First-principles data

When O_i near the SiO2/4H-SiC interface, polar (0001) and (000-1) faces (0.3 Å deep on the 4H-SiC side of interface 1, Si-face 4H-SiC(0001)/SiO2, 1 C + 1 Si bonds at q = 0, 2 Si bonds at q = -2) is calculated with HSE06 hybrid DFT (remark: one site in one model; one charge is only metastable; its rebonding leaves an atom further out short of a bond; this method missed its lab check), the 0/-1 CTL referenced to the 4H-SiC VBM is 3.37 eV, the EC − E(0/-1) for 4H-SiC is -0.23 eV, the defect level (0/-1) above EV of a-SiO2 is 5.55 eV and the CTL (0/-1) depth below the a-SiO2 CBM is 1.92 eV.